First-principles data

We ran HSE06-D3(BJ)//r²SCAN+rVV10 on the reaction AlCl3(g) + H* → AlCl2* + HCl(g) (exchange with a surface group; the molecule's Cl atom bonds to the surface group's H atom, and the rest of the molecule stays on the surface) at a surface N atom on H-covered (000-1) surface of InN (0.75 ML H coverage, 1.30 nm² surface cell) (remark: not checked against measurements) and found that its transition-state energy relative to the adsorbed state is 3.11 eV, its transition-state energy relative to the separated reactants is -1.00 eV, its reverse activation energy from an intermediate is 0.63 eV and its ΔE‡_overall, largest rise from any state to a subsequent one, desorption step included is 3.41 eV.
We ran rev-vdW-DF2//r²SCAN+rVV10 on the etch step (*Si)2(*SiF)GeF → the surface without it + GeF2(g) (GeF2 leaving, with its neighbour's F; Ge in place of the reacting Si atom) on Si(100)-(2×1):F with one F on each dimer atom (in-plane supercell area: 1.18 nm2) (remark: r2SCAN+rVV10 missed its lab check on barriers; for the first to leave a perfect terrace; the products lie above the transition state; the saddle covers only part of the step) and found that its ΔE‡ is 1.76 eV.
We ran RPBE//r²SCAN+rVV10 on the etch step (*N)SiF3 + H2O(g) → *NH + SiF3(OH)(g) (H2O breaking the last Si-N back bond; once the site has reacted with 2 HF; the site also has a dative bond to *NH2) on (10-10) face of beta-Si3N4 carrying 4.5 NH2 and 4.5 NH groups per square nanometer (lateral cell size: 1.32 nm²) (remark: r2SCAN+rVV10 missed its lab check on barriers; a higher saddle may lie on the way) and found that its intrinsic activation barrier (referenced to the adsorbed reactants) is 0.86 eV and its transition-state energy relative to the separated reactants is 0.66 eV.
We ran r²SCAN+rVV10 on the reaction Bi (adatom) + As (top layer) → Bi (top layer) + As (adatom) (an adatom's exchange into the top layer) on clean (110) face of InAs (1.57 nm² simulation cell) (remark: not checked against measurements) and found that its forward reaction barrier, Ea,fwd is 0.86 eV and its reverse activation energy from an intermediate is 0.51 eV.
We ran RPBE//r²SCAN+rVV10 on the reaction O-H* + TiBr4 → O-TiBr3* + HBr (first ligand exchange) on α-Al2O3(0001) hydroxylated to 15.3 bridging OH/nm² (computational cell spanning 1.37 nm^2) (remark: r2SCAN+rVV10 missed its lab check on barriers) and found that its highest minimum-to-saddle barrier is 1.03 eV, its transition-state energy relative to the separated reactants is 1.29 eV, its reverse activation energy (largest rise from a minimum to a saddle point) is 0.87 eV and its effective activation barrier E_eff (maximum height of any state above any preceding state, desorption included) is 1.29 eV.
When the etch step (*Ge)2(*GeH)Ge(CH3) + HF(g) → (*Ge)2GeF(CH3) + *GeH2 (HF breaking the Ge-Ge dimer bond) on H-terminated Ge(100)-(2×1) (one H per dimer atom) (lateral cell size: 1.28 nm²) is calculated with HSE06-D3(BJ)//r²SCAN+rVV10 with a ωB97M-V cluster correction (remark: r2SCAN+rVV10 missed its lab check on barriers), the intrinsic activation barrier (referenced to the adsorbed reactants) is 1.50 eV, the transition-state energy relative to the separated reactants is 1.34 eV and the activation energy of the reverse reaction is 1.78 eV.
We ran r²SCAN+rVV10 on the reaction Ge-O-H* + ZnEt2 → Ge-O-ZnEt* + C2H6 (next cycle's ligand exchange; following O-H* + GeCl4 → O-GeCl3* + HCl and then O-GeCl3* + H2O → O-GeCl2(OH)* + HCl and then O-GeCl2(OH)* + H2O → O-GeCl(OH)2* + HCl and then O-GeCl(OH)2* + H2O → O-Ge(OH)3* + HCl; the grafted Ge is bonded to one O of the surface) on hydroxylated α-cristobalite SiO2(101) (single silanols, 4.9 OH/nm²) (computational cell spanning 1.63 nm^2) (remark: this method missed its lab check on barriers) and found that its transition-state energy above the adsorbed reactants is 0.80 eV, its transition-state energy relative to the separated reactants is -0.02 eV and its effective activation barrier E_eff (maximum height of any state above any preceding state, desorption included) is 0.80 eV.
When the reaction Ga(C2H5)3(g) → Ga(C2H5)2* + C2H5* (dissociative adsorption; Ga(C2H5)2 goes to the P atom and C2H5 to the Ga atom) at two bonded surface atoms (bare Ga and bare P) on GaP(110) (clean surface) (computational cell spanning 1.25 nm^2) is calculated with r²SCAN+rVV10 (remark: this method missed its lab check on barriers; no saddle was found; the barrier from the intact adsorbed state is unknown), the activation energy measured from the first image of the path is 0.00 eV.
We ran r²SCAN+rVV10 on the reaction O-H* + InEt3 → O-InEt2* + C2H6 (first ligand exchange) on a-InGaZnO4 slab with a surface OH concentration of 6.9 per nm² (computational cell spanning 1.16 nm^2) (remark: this method missed its lab check on barriers; one patch of a glass that a learned potential made) and found that its transition-state energy above the adsorbed reactants is 0.40 eV, its transition-state energy relative to the separated reactants is -1.17 eV, its reverse barrier height measured from the adsorbed product state is 1.60 eV and its effective activation barrier E_eff (maximum height of any state above any preceding state, desorption included) is 0.40 eV.
We ran RPBE//r²SCAN+rVV10 on the reaction O-Ga(NMe2)2* + H2O → O-Ga(NMe2)(OH)* + HNMe2 (co-reactant's ligand exchange; following O-H* + Ga(NMe2)3 → O-Ga(NMe2)2* + HNMe2; the grafted Ga is bonded to one O and one OH of the surface) on hydroxylated rutile-phase SnO2(110) bearing 4.7 terminal and 4.7 bridging OH groups per nm² (1.29 nm² simulation cell) (remark: r2SCAN+rVV10 missed its lab check on barriers; a barrierless path may exist; a structure isn't fully relaxed; charge probably enters the slab's conduction band, so it's sensitive to the k-mesh and method; sensitive to the slab's thickness; the reference surface relaxed to a lower form; the starting surface has a lower form; the surface rearranged as it relaxed) and found that its transition-state energy relative to the adsorbed state is 0.52 eV.
We ran HSE06-D3(BJ)//r²SCAN+rVV10 on the reaction Sb(CH3)3(g) → Sb(CH3)2* + CH3* (dissociative adsorption; Sb(CH3)2 goes to the Sb atom and CH3 to the Al atom) at two bonded surface atoms (bare Al and bare Sb) on clean AlSb(110) (1.61 nm² cell) (remark: r2SCAN+rVV10 missed its lab check on barriers; a higher saddle may lie on the way) and found that its transition-state energy relative to the adsorbed state is 1.84 eV, its transition-state energy relative to the separated reactants is 0.33 eV and its reverse reaction barrier is 2.37 eV.
We ran RPBE//r²SCAN+rVV10 on the reaction Ni(CO)4 → Ni(CO)3* + CO* (dissociative adsorption) on bare Co(0001) (0.84 nm² cell) (remark: r2SCAN+rVV10 missed its lab check on barriers) and found that its transition-state energy relative to the adsorbed state is 0.02 eV, its transition-state energy relative to the separated reactants is -1.20 eV and its reverse reaction barrier is 0.39 eV.
When the reaction CH3* + H* → CH4(g) (recombinative desorption) at two bonded surface atoms (Ga-CH3 and P-H) on otherwise unpassivated GaAs(110) surface (1.35 nm² simulation cell) is calculated with r²SCAN+rVV10 (remark: this method missed its lab check on barriers; a higher saddle may lie on the way), the forward reaction barrier, Ea,fwd is 1.85 eV and the reverse reaction barrier relative to the adsorbed product state is 1.85 eV.
We ran r²SCAN+rVV10 on the ligand transfer F* + SiBr(CH3)3 → Br* + SiF(CH3)3, which hands Br to a top Li atom (originally bonded to 5 F) on LiF (100) surface (in-plane supercell area: 1.18 nm2) (remark: this method missed its lab check on barriers) and found that its ΔE‡ relative to the adsorbed state is 1.30 eV, its transition-state energy relative to the separated reactants is 0.97 eV and its activation energy of the reverse reaction, measured from the adsorbed products is 0.70 eV.
We ran HSE06-D3(BJ)//r²SCAN+rVV10 on the reaction As(CH3)3(g) → As(CH3)2* + CH3* (dissociative adsorption; As(CH3)2 goes to the P atom and CH3 to the In atom) at the two atoms of one dimer (bare In and bare P) on clean InP(001)-2×4 with mixed dimers (2.77 nm² cell) (remark: r2SCAN+rVV10 missed its lab check on barriers) and found that its transition-state energy above the adsorbed reactants is 1.96 eV, its transition-state energy relative to the separated reactants is 0.92 eV and its reverse barrier height is 2.03 eV.
We ran HSE06-D3(BJ)//r²SCAN+rVV10 on the reaction Al(CH3)3(g) → Al(CH3)2* + CH3* (dissociative adsorption; Al(CH3)2 goes to the N rest atom and CH3 to the Al adatom) at an adatom and the nearest rest atom (bare Al and bare N) on clean AlN(000-1)-(2×2) surface with Al adatoms (1.00 nm² simulation cell) (remark: r2SCAN+rVV10 missed its lab check on barriers) and found that its transition-state energy relative to the adsorbed state is 0.06 eV and its transition-state energy relative to the separated reactants is -3.83 eV.
When the reaction Ga(CH3)2* → GaCH3* + CH3* (decomposition of an adsorbed fragment; the group's CH3 moves to a surface Al atom that is three or more bonds from its site, and its Ga atom bonds to a surface As atom that is two bonds from its site) at two bonded surface atoms (Al-CH3 and As-Ga(CH3)2) on otherwise unpassivated AlAs(110) surface (1.36 nm² simulation cell) is calculated with HSE06-D3(BJ)//r²SCAN+rVV10 (remark: r2SCAN+rVV10 missed its lab check on barriers), the forward reaction barrier, Ea,fwd is 0.77 eV and the reverse reaction barrier is 0.28 eV.
We ran RPBE//r²SCAN+rVV10 on the reaction Sn (second layer) + Ge (top layer) → Sn (top layer) + Ge (second layer) (direct exchange between the top two layers; the two bonded atoms swap places directly, with no adatom or vacancy to help) on 2×1 reconstruction of the clean Ge(001) surface (2.56 nm² simulation cell) (remark: not checked against measurements; a bare dimer is flat rather than buckled in some state; a structure isn't fully relaxed; its electronic state is in doubt) and found that its highest minimum-to-saddle barrier is 1.02 eV and its reverse activation barrier, largest minimum-to-saddle rise is 1.25 eV.
When the reaction SiH(NMe2)3 → SiH(NMe2)2* + NMe2* (dissociative adsorption) on clean w-ZnO(10-10) (1.34 nm² simulation cell) is calculated with HSE06-D3(BJ)//r²SCAN+rVV10 (remark: r2SCAN+rVV10 missed its lab check on barriers; a lower path may exist; crowded by its periodic images; the saddle may be that of another motion), the transition-state energy relative to the adsorbed state is 0.34 eV, the transition-state energy relative to the separated reactants is -2.09 eV, the reverse reaction barrier is 0.03 eV and the ΔE‡_overall, largest rise from any state to a subsequent one is 0.34 eV.
When the reaction O-H* + O-In(NMe2)2* → (O)2In(NMe2)* + HNMe2 (later ligand exchange; following O-H* + In(NMe2)3 → O-In(NMe2)2* + HNMe2; the grafted In is bonded to two O of the surface) on hydroxylated bixbyite In2O3(111) surface with a bridging OH density of 3.4 nm⁻² (1.78 nm² simulation cell) is calculated with rev-vdW-DF2//r²SCAN+rVV10 (remark: r2SCAN+rVV10 missed its lab check on barriers), the forward reaction barrier, Ea,fwd is 0.03 eV and the reverse reaction barrier relative to the adsorbed product state is 0.08 eV.
We ran rev-vdW-DF2//r²SCAN+rVV10 on the ligand transfer F* + SiHCl(CH3)2 → H* + SiFCl(CH3)2, which hands H to a top Hf atom (originally bonded to 5 F and 3 O) on fluorinated (-111)-oriented slab of monoclinic HfO2 with 18.3 × 10¹⁴ fluorine atoms per cm² (in-plane supercell area: 1.31 nm2) (remark: r2SCAN+rVV10 missed its lab check on barriers; the starting site has a lower form; the surface is metastable, as it has a lower form) and found that its ΔE‡ relative to the adsorbed state is 1.09 eV, its transition-state energy relative to the separated reactants is 0.60 eV and its activation energy of the reverse reaction, measured from the adsorbed products is 0.23 eV.
When the etch step SF6(g) → F (on 1 W) + SF5 (on 1 O) (SF6 breaking its S-F bond) on bare (001) surface of monoclinic WO3 (in-plane supercell area: 1.08 nm2) is calculated with r²SCAN+rVV10 (remark: not checked against measurements; a lower path may exist), the ΔE‡ relative to the adsorbed state is 2.54 eV, the transition-state energy relative to the separated reactants is 2.06 eV, the Ea,rev is 2.45 eV and the max_(i<j) (Ej − Ei) along the reaction path is 2.54 eV.
We ran RPBE//r²SCAN+rVV10 on the etch step *Ga + *NH2 + HF(g) + HF(g) → *Ga-F + HF(g) + NH3(g) (HF turning NH2 into NH3, with a second HF as the proton's relay) on GaN(0001) surface with 3/4 ML NH2 and 1/4 ML NH3 atop the surface Ga atoms (in-plane supercell area: 1.05 nm2) (remark: not checked against measurements; a barrierless path may exist; a higher saddle may lie on the way; the polar slab has an unscreened field; the saddle covers only a later part of the step) and found that its ETS − EIS is 1.79 eV and its transition-state energy relative to the separated reactants is 0.70 eV.
We ran r²SCAN on r²SCAN+rVV10 geometries on the reaction Si-O + NH3 → Si-NH2 + H-O of one molecule with one Si-O bond in Y2Si2O7 in the amorphous state (attack on Si with 4 O ligands, at one bond of length 1.61 Å selected for a low TS, leaving O attached to 1 Si and 2 Y at 88° and 141° relative to the bond) (remark: barely checked against measurements; a learned potential made the glass; other bonds change too; probably about 0.2 eV too low, to judge by coupled cluster on molecules; the search is unsure in glasses with a metal; the highest of 2 saddles; includes the molecule's move from another atom, where it may react more easily; the attacked bond doesn't fully break) and found that its activation energy Ea from the lowest-energy pre-reaction state at the bond is 1.19 eV.
We ran HSE06-D3(BJ)//r²SCAN+rVV10 on the reaction Ge (second layer) + Si (top layer) → Ge (top layer) + Si (second layer) (direct exchange between the top two layers; the two bonded atoms swap places directly, with no adatom or vacancy to help) on bare Si(001)-(2×1) surface, biaxial strain −3.0% (2.22 nm² simulation cell) (remark: not checked against measurements; a bare dimer is flat rather than buckled in some state; its electronic state is in doubt; may be too high, as neighbouring dimers tilt alike at a saddle) and found that its highest minimum-to-saddle barrier is 1.61 eV and its reverse activation barrier, largest minimum-to-saddle rise is 1.97 eV.
We ran ωB97M-V//r²SCAN+rVV10 on the ligand transfer F* + GeCl4 → Cl* + GeFCl3, which hands Cl to a top Zn atom (originally bonded to 5 F) on ZnF2 (110) surface (in-plane supercell area: 1.65 nm2) (remark: r2SCAN+rVV10 missed its lab check on barriers) and found that its ΔE‡ relative to the adsorbed state is 0.56 eV, its transition-state energy relative to the separated reactants is -0.24 eV and its activation energy of the reverse reaction, measured from the adsorbed products is 0.33 eV.
We ran rev-vdW-DF2//r²SCAN+rVV10 on the ligand transfer O* + Hacac → O-H* + acac*, which hands acac to a top Sc atom (originally bonded to 5 O) on bare (111) facet of bixbyite-structured Sc2O3 (in-plane supercell area: 1.67 nm2) (remark: not checked against measurements; a lower path may exist) and found that its ΔE‡ relative to the adsorbed state is 0.16 eV, its transition-state energy relative to the separated reactants is -1.14 eV, its Ea,rev is 0.71 eV and its max_(i<j) (Ej − Ei) along the reaction path is 0.16 eV.
When the ligand transfer F* + SiHCl(CH3)2 → Cl* + SiHF(CH3)2, which hands Cl to a top Zr atom (originally bonded to 6 F) on ZrF4 (amorphous) (in-plane supercell area: 1.39 nm2) is calculated with HSE06-D3(BJ)//r²SCAN+rVV10 (remark: r2SCAN+rVV10 missed its lab check on barriers; one site of one small amorphous model), the ΔE‡ relative to the adsorbed state is 0.82 eV, the transition-state energy relative to the separated reactants is 0.06 eV, the activation energy of the reverse reaction, measured from the adsorbed products is 0.89 eV and the max_(i<j) (Ej − Ei) along the reaction path, including desorption is 0.82 eV.
We ran r²SCAN+rVV10 on the reaction SiH2I2 → SiH2I* + I* (dissociative adsorption) on bare TiN(100) (1.16 nm² cell) (remark: this method missed its lab check on barriers; a barrierless path may exist; its electronic state is in doubt) and found that its transition-state energy relative to the adsorbed state is 0.10 eV, its transition-state energy relative to the separated reactants is -2.47 eV and its reverse reaction barrier is 0.07 eV.
When the reaction S-S + HBr → S-Br + H-S of one molecule with one S-S bond in amorphous GeS2 (at the bond with the lowest transition state found) is calculated with rev-vdW-DF2 on r²SCAN+rVV10 geometries (remark: barely checked against measurements; a learned potential made the glass; probably about 0.2 eV too low, to judge by coupled cluster on molecules), the activation energy Ea from the lowest-energy pre-reaction state at the bond is 0.94 eV.
When the reaction PH3(g) + Cl* → PH2* + HCl(g) (exchange with a surface group; the molecule's H atom bonds to the surface group's Cl atom, and the rest of the molecule stays on the surface) at a surface Ga atom on otherwise clean GaAs(111)A-(2×2) (H on an adjacent As, 1.66 nm² surface cell) is calculated with ωB97M-V//r²SCAN+rVV10 (remark: not checked against measurements; the saddle may be that of another motion), the transition-state energy relative to the adsorbed state is 1.70 eV, the transition-state energy relative to the separated reactants is 1.04 eV, the reverse reaction barrier relative to the adsorbed product state is 0.17 eV and the ΔE‡_overall, largest rise from any state to a subsequent one, desorption step included is 1.94 eV.
When the reaction O-H* + Si2Cl6 → O-Si(SiCl3)Cl2* + HCl (first ligand exchange; SiCl3 = trichlorosilyl) on 4H-SiC(0001), with one OH on each top Si atom (computational cell spanning 0.98 nm^2) is calculated with RPBE//r²SCAN+rVV10 (remark: r2SCAN+rVV10 missed its lab check on barriers; on the hexagonally stacked one of this polytype's two terraces), the highest minimum-to-saddle barrier is 2.53 eV, the transition-state energy relative to the separated reactants is 2.88 eV, the reverse activation energy (largest rise from a minimum to a saddle point) is 1.48 eV and the effective activation barrier E_eff (maximum height of any state above any preceding state, desorption included) is 2.88 eV.